{"compound": "CoNi₄Si₁₀", "space_group": "R-3m", "system": "uniaxial strain ∥ [0001]: +0.75%", "method": "rev-vdW-DF2", "density of states within about 0.4 eV of the Fermi level [states/eV per atom]": 0.245}
{"compound": "Co₉PtNi₂", "space_group": "P4/mmm", "method": "GGA-PBEsol", "density of states within about 0.4 eV of the Fermi level [states/eV per atom]": 1.108, "spin polarisation near the Fermi level [%]": -63.11, "largest spin moment on one atom [μB]": 1.678}
{"compound": "AlBSb₂", "space_group": "Amm2", "method": "DFT-LDA", "remark": "doubtful", "density of states within about 0.4 eV of the Fermi level [states/eV per atom]": 0.321}
{"compound": "Ni", "space_group": "Fm-3m", "system": "no spin", "method": "r²SCAN", "remark": "doubtful: the average over energy may be far from the value at the Fermi level itself, and can even change the other way", "density of states within about 0.4 eV of the Fermi level [states/eV per atom]": 2.051}
{"compound": "ZrMn₄Al₈", "space_group": "I4/mmm", "system": "at 6 GPa", "method": "vdW-DF-cx", "density of states within about 0.4 eV of the Fermi level [states/eV per atom]": 0.621}
{"compound": "SnGeSi2Se8", "space_group": "Imm2", "method": "GGA-PBE", "density of states within about 0.4 eV of the Fermi level [states/eV per atom]": 0.455}
{"compound": "tungsten trisulfide", "space_group": "P6/mmm", "method": "rSCAN", "density of states within about 0.4 eV of the Fermi level [states/eV per atom]": 0.502}
{"compound": "Ga₃Al₃N₅Sb", "space_group": "Cm", "method": "r²SCAN", "remark": "doubtful", "density of states within about 0.4 eV of the Fermi level [states/eV per atom]": 0.106}
{"compound": "Y4Al4Ge3Si", "space_group": "Amm2", "system": "+2% biaxial strain in the (001) plane", "method": "DFT-LDA", "density of states within about 0.4 eV of the Fermi level [states/eV per atom]": 0.305, "energy relative to the unstrained cell [meV/atom]": 8.761, "mean in-plane stress, positive in tension [GPa]": 3.519}
{"compound": "Al₇Ge₂Si₇", "space_group": "P3m1", "method": "r²SCAN", "density of states within about 0.4 eV of the Fermi level [states/eV per atom]": 0.294}
{"compound": "iron", "space_group": "I4/mmm", "system": "ε_biax = -3.6% in the (110) plane", "method": "AM05", "density of states within about 0.4 eV of the Fermi level [states/eV per atom]": 1.475, "highest zone-centre vibration of the computed cell [cm⁻¹]": 271.1, "largest spin moment on one atom [μB]": 0.609, "energy relative to the unstrained cell [meV/atom]": 33.88, "mean in-plane stress, positive in tension [GPa]": -15.54, "experimental value": "unstrained Fe (γ, Fm-3m): ordered moment 0.7 μB (for Fe, neutron diffraction)"}
{"compound": "ZrNb2TaSi8", "space_group": "C222", "system": "+1.2% biaxial strain in the (001) plane", "method": "r²SCAN", "density of states within about 0.4 eV of the Fermi level [states/eV per atom]": 0.281, "energy relative to the unstrained cell [meV/atom]": 6.057, "mean in-plane stress, positive in tension [GPa]": 5.362}
{"compound": "Hf₂TaNbC₄", "space_group": "P4/mmm", "method": "MS2", "density of states within about 0.4 eV of the Fermi level [states/eV per atom]": 0.255}
{"compound": "Ta₂N₂PCl", "space_group": "Pc", "method": "GGA-PBE", "density of states within about 0.4 eV of the Fermi level [states/eV per atom]": 0.275}
{"compound": "Sb₂GaAs₃", "space_group": "P3m1", "system": "lattice parameters set to In₂GaAs₃ values", "method": "WC", "density of states within about 0.4 eV of the Fermi level [states/eV per atom]": 0.372}
{"compound": "V₂GaO₄", "space_group": "Fd-3m", "system": "ε_biax = +2% in the (110) plane", "method": "DFT-LDA", "density of states within about 0.4 eV of the Fermi level [states/eV per atom]": 0.684, "energy relative to the unstrained cell [meV/atom]": 6.633, "mean in-plane stress, positive in tension [GPa]": 5.657}